We ran r²SCAN on Hf2Pt9Cu (space group #123) and found that its maximum ρλ over the transport axes is 17.3 ×10⁻¹⁶ Ω m². We ran r²SCAN on Ca8Rh3Pd2 (space group Cmmm) and found that its imaginary dielectric function ε_2 (interband only) at 0.5 eV is 43, its imaginary dielectric function ε_2 (interband only) at 0.75 eV is 39, its imaginary dielectric function ε_2 (interband only) at 1 eV is 31, its imaginary dielectric function ε_2 (interband only) at 1.25 eV is 24, its imaginary dielectric function ε_2 (interband only) at 1.5 eV is 20 and its imaginary dielectric function ε_2 (interband only) at 2 eV is 12. When SrCa2SbN (space group #123) is calculated with r²SCAN, the bulk modulus is 57.8 GPa. We ran r²SCAN on Zr2Ta3Fe (space group #166) and found that its ω_p is 2.79 eV, its square root of the mean-square Fermi velocity is 2.75 ×10⁵ m/s, its resistivity–mean free path product (ρλ) is 19.1 ×10⁻¹⁶ Ω m², its min. plasma freq. is 2.33 eV, its largest principal plasma frequency is 3.00 eV and its ρ_0λ along the best axis is 17.1 ×10⁻¹⁶ Ω m². When Ba2CuFe2F14 (space group #15) is calculated with r2SCAN+U (remark: elastically unstable), the stiffness matrix element C44 is -5.9 GPa, the stiffness matrix element C55 is 12.0 GPa, the stiffness matrix element C66 is 19.4 GPa, the stiffness matrix element C15 is 0.1 GPa, the stiffness matrix element C25 is -2.1 GPa and the stiffness matrix element C35 is 0.3 GPa. We ran r²SCAN on ScRh2Sn (space group #123) and found that its reflectance at 450 nm is 47 %, its reflectance at 550 nm is 48 %, its reflectance at 633 nm is 48 % and its reflectance at 650 nm is 49 %. We ran r²SCAN on Sc5RuIr4 (space group P4/mmm) and found that its bulk modulus B is 176 GPa. We ran r²SCAN on MnRuZn2 (space group #139) and found that its g(E_F) is 0.33 per eV per atom.